DFT results

Ga2AgZr [P4/mmm] (biaxially strained by +3% in the (001) plane) was studied in SOGGA (remark: doubtful), where its strain energy Es equals 15.19 meV/atom.
ordered YIn1.5Ga1.5N4 [P3m1] was studied in PBEsol, where its Debye temperature (elastic) equals 359.9 K.